At the TPSS level, AlB2-type NbB2 (with +1.2% equibiaxial strain applied parallel to (0001)) shows a DOS within ~0.4 eV of E_F of 0.314 states/eV per atom. According to DFT-PBE, a Li-on-Cd substitution (Li_{Cd}) in defect chalcopyrite Ga2CdTe4 (I-4) (sublattice concentration 1/5) has a cell parameter a of 6.230 Å, a unit-cell edge length c of 11.95 Å, an average of the 4 shortest interatomic distances from the doping site of 2.772 Å and a volume change per atom of -1.147 %. At the rVV10 level, a Cl-on-Te substitution (Cl_{Te}) in Hf2S2SeTe (P3m1) (sublattice concentration 1/4) shows an energy of substitution of -1.42 eV. According to HSEsol, a Mg-on-Cu substitution (Mg_{Cu}) in InCu2ScO4 (P-3m1) (12.5% Mg-doped) has a computed largest gap near E_F of 1.553 eV and a computed highest occupied to lowest unoccupied eigenvalue gap of 0.000 eV. According to r2SCAN+rVV10, a vanadium-on-Si substitution (site 1 of 2) in BiSi2NbO8 (I-4m2) (sublattice concentration 1/6) has a net spin magnetic moment per cell of 1 μ_B and a maximum local spin moment of 0.434 μ_B. At the DFT (r2SCAN) level, ZrGe3O8 (Immm) shows a cell parameter a of 5.985 Å, a unit-cell parameter b of 6.337 Å and a unit-cell edge length c of 6.510 Å. According to DFT-PBEsol, a neutral vacancy on the Cu sublattice (V_{Cu}) in GaInCu2O4 (C2/m) (supercell size: 32 atoms, reference: pure elements) has an E_f of 1.03 eV. At the RPBE level, a 3R-InCuO2(10-10) slab (film thickness 5.8 Å) shows a vacuum work function of 5.39 eV. At the MACE-MPA-0 (machine-learned potential) level, BiIn2Te3 (P-3m1) (remark: without LO-TO splitting) shows a highest-frequency Γ mode without LO–TO splitting of 101 cm^-1. According to HSE06@PBE, a Zn2MgSeTe2(010) slab (Imm2) (film thickness 6.4 Å) has a computed E_gap of 2.25 eV. At the DFT-PBE level, Zn4Li4As3P (P-43m) shows a longitudinal sound velocity v_l (polycrystalline) of 5.093 km s⁻¹, an isotropic aggregate V_S of 3.128 km s⁻¹ and an elastic-constant Debye temperature T_D of 397.8 K. At the DFT (r2SCAN) level, a two-dimensional (2D) nanosheet of CdCl2 (R-3m) (3-layer slab) (remark: doubtful) shows an orientationally averaged effective hole mass (harmonic average) of 1.119 m₀. At the DFT (LDA) level, a neutral Hf-on-Ta antisite defect (Hf_{Ta}) in TaHfSe4 (P-3m1) (24-atom simulation cell) shows a DOS within ~0.4 eV of E_F of 0.342 states/eV per atom. At the MEAM (force field) level, a γ′-Co3Ti(111) slab (film thickness 4.1 Å) shows a γ_surf of 2.26 J/m2. At the DFT (LDA) level, a fcc Ni(111) slab (film thickness 10.2 Å) shows a DOS within ~0.2 eV of E_F of 1.881 states/eV per atom, a spin polarization near the Fermi level of -80.98 % and a maximum local spin moment of 0.648 μ_B. According to PBE+D3(BJ), CsLaS2 (R-3m) has a computed E_gap of 2.40 eV. At the DFT-PBE level, a ReTe2(110) slab (Pa-3) (film thickness 9.2 Å) (remark: doubtful: it includes the strain energy of another functional's geometry) shows a γ_surf of 0.68 J/m2. At the DFT (r2SCAN) level, stannite Cu2CdSnS4 (I-42m) shows a cell parameter a of 5.585 Å and a unit-cell edge length c of 10.88 Å. Experiment gives it a = 5.586, c = 10.834 Å (stannite, 300 K). According to DFT-PBE, a neutral C-on-N antisite defect (C_{N}) (site 2 of 2) in Ti4CN3 (P4/mmm) (supercell size: 32 atoms, reference: pure elements) has an E_f of 1.55 eV. According to DFT-PBEsol, the (001) surface of rutile HfO2 (P42/mnm) (6.4 Å film) has an ionization energy of 6.49 eV. According to DFT-PBE, an Al2InN3(11-20) slab (P3m1) (film thickness 9.8 Å) has a computed E_gap of 1.12 eV. According to DFT (LDA), an InSc2N3(001) slab (Immm) (film thickness 4.8 Å) has a vacuum work function of 4.02 eV. At the r2SCAN+D3(BJ) level, a sheet of Sb2OS2 (C2/m) (1 layer) shows a cleaving energy of 0.41 J/m2. According to DFT-PBEsol, a NiMnTe2(10-10) slab (P-3m1) (film thickness 13.9 Å) has a magnetic moment per atom of 0.82 μB/atom. According to DFT-PBEsol, a VTaN2(11-20) slab (P-6m2) (film thickness 8.5 Å) has a mean NN distance of 2.032 Å, a separation of the film's two opposite outermost atomic planes of 7.072 Å and a min. internuclear distance of 1.906 Å. According to DFT-PBE, N substituting for O (next to 2 Nb) in Ba2ZrNbO6 (P4/mmm) (1 in 24) (remark: doubtful) has an energy of substitution of 2.57 eV. According to DFT-PBEsol, a TaVC2(110) slab (P4/mmm) (film thickness 6.5 Å) has a mean NN distance of 2.082 Å, a separation of the film's two opposite outermost atomic planes of 4.461 Å and a min. internuclear distance of 1.965 Å. At the DFT-PBE level, NiPtSi (I-4m2) shows an enthalpy of formation of -0.60 eV atom⁻¹. At the DFT (LDA) level, the (11-20) surface of AgInSn (P3m1) (6.9 Å film) (remark: doubtful: it includes the strain energy of another functional's geometry) shows a γ_surf of 0.55 J/m2. At the PET-OMat-S (machine-learned potential) level, Cs4Br3Cl (Im-3m) shows an enthalpy of formation of -1.92 eV atom⁻¹. According to MACE-MPA-0 (machine-learned potential), Sn3Na (Pm-3m) has a volume per atom of 26.6 Å³/atom. According to DFT-PBE, filled skutterudite Fe4LaP12 has a DOS within ~0.4 eV of E_F of 0.292 states/eV per atom.